formula & symmetry & case & method & remark & result \\
\hline
Mo3Si & Pm-3n & randomly placed Si vacancies, 6.2 per 100 lattice sites, or 25% of the Si sites & r2SCAN on PBEsol geometries & - & rough share of the projected density of states at the Fermi level (on Si) 2 %; rough share of the projected density of states at the Fermi level (on Mo) 98 % \\
Pd2Si & P-62m & antisite disorder, long-range order parameter 0.90, where 1 is ordered and 0 random & r2SCAN on PBEsol geometries & a cell changed shape, which a film might not allow & rough share of the projected density of states at the Fermi level (on Si) 14 %; rough share of the projected density of states at the Fermi level (on Pd) 86 % \\
cobalt aluminide (CoAl) & Pm-3m, No. 221 & random distribution of Al on the Co sublattice, Co-site fraction 6%, overall site fraction 2.8/100 & r2SCAN on PBEsol geometries & - & rough share of the projected density of states at the Fermi level (on Co) 99 %; rough share of the projected density of states at the Fermi level (on Al) 1 % \\
MoSi2 & I4/mmm & randomly placed Si atoms on Mo sites, 12.2 per 100 lattice sites, or 37% of the Mo sites & r2SCAN on PBEsol geometries & the lattice partly rebuilt itself on relaxing & rough share of the projected density of states at the Fermi level (on Mo) 56 %; rough share of the projected density of states at the Fermi level (on Si) 44 % \\
IrSi & Pnma & randomly placed Ir atoms on Si sites, 6.0 per 100 lattice sites, or 12% of the Si sites & r2SCAN on PBEsol geometries & a cell changed shape, which a film might not allow & rough share of the projected density of states at the Fermi level (on Si) 8 %; rough share of the projected density of states at the Fermi level (on Ir) 92 % \\
tungsten carbide (WC) & P-6m2, No. 187 & random distribution of H on the C sublattice, C-site fraction 24%, overall site fraction 11.8/100 & r2SCAN on PBEsol geometries & not fully relaxed & rough share of the projected density of states at the Fermi level (on W) 95 %; rough share of the projected density of states at the Fermi level (on C) 5 %; rough share of the projected density of states at the Fermi level (on H) 0.0 % \\
HfN & Fm-3m & randomly placed Al atoms on Hf sites, 2.9 per 100 lattice sites, or 6% of the Hf sites & r2SCAN on PBEsol geometries & - & rough share of the projected density of states at the Fermi level (on Hf) 82 %; rough share of the projected density of states at the Fermi level (on N) 17 %; rough share of the projected density of states at the Fermi level (on Al) 0.0 % \\
titanium disilicide (TiSi2) & Cmcm, No. 63 & site-exchange disorder, long-range atomic order 0.50, ordered limit 1, random limit 0 & r2SCAN on PBEsol geometries & the lattice partly rebuilt itself on relaxing; a cell changed shape, which a film might not allow & rough share of the projected density of states at the Fermi level (on Ti) 80 %; rough share of the projected density of states at the Fermi level (on Si) 20 % \\
nickel monoaluminide (NiAl) & Pm-3m, No. 221 & site-exchange disorder, long-range atomic order 0.00, ordered limit 1, random limit 0 & r2SCAN on PBEsol geometries & the lattice partly rebuilt itself on relaxing; a cell changed shape, which a film might not allow & rough share of the projected density of states at the Fermi level (on Ni) 92 %; rough share of the projected density of states at the Fermi level (on Al) 8 % \\
rhodium aluminide (RhAl) & Pm-3m, No. 221 & random distribution of Cu on the Al sublattice, Al-site fraction 24%, overall site fraction 11.8/100 & r2SCAN on PBEsol geometries & - & rough share of the projected density of states at the Fermi level (on Rh) 84 %; rough share of the projected density of states at the Fermi level (on Al) 1 %; rough share of the projected density of states at the Fermi level (on Cu) 16 % \\
zirconium nitride (ZrN) & Fm-3m, No. 225 & random distribution of Cl on the N sublattice, N-site fraction 24%, overall site fraction 12.0/100 & r2SCAN on PBEsol geometries & - & rough share of the projected density of states at the Fermi level (on Zr) 87 %; rough share of the projected density of states at the Fermi level (on N) 11 %; rough share of the projected density of states at the Fermi level (on Cl) 2 % \\
copper (Cu) & Fm-3m, No. 225 & randomly located oxygen interstitial defects (O_i), N_defects/N_sites = 5.8/100 & r2SCAN on PBEsol geometries & - & rough share of the projected density of states at the Fermi level (on Cu) 95 %; rough share of the projected density of states at the Fermi level (on O) 5 % \\
Al1 Cu1 & C2/m, No. 12 & random distribution of Cu on the Al sublattice, Al-site fraction 24%, overall site fraction 12.0/100 & r2SCAN on PBEsol geometries & a cell changed shape, which a film might not allow & rough share of the projected density of states at the Fermi level (on Al) 17 %; rough share of the projected density of states at the Fermi level (on Cu) 83 % \\
tantalum carbide (TaC) & Fm-3m, No. 225 & vacancies created by randomly removing C atoms, C-site fraction 12%, overall site fraction 5.8/100 & r2SCAN on PBEsol geometries & - & rough share of the projected density of states at the Fermi level (on Ta) 87 %; rough share of the projected density of states at the Fermi level (on C) 13 % \\
TaN & P-6m2 & randomly placed Ta vacancies, 2.9 per 100 lattice sites, or 6% of the Ta sites & r2SCAN on PBEsol geometries & - & rough share of the projected density of states at the Fermi level (on Ta) 93 %; rough share of the projected density of states at the Fermi level (on N) 7 % \\
platinum silicide (PtSi) & Pnma, No. 62 & random distribution of Si on the Pt sublattice, Pt-site fraction 12%, overall site fraction 6.0/100 & r2SCAN on PBEsol geometries & the perfect host distorts too; many defects may have changed form on relaxing & rough share of the projected density of states at the Fermi level (on Si) 29 %; rough share of the projected density of states at the Fermi level (on Pt) 71 % \\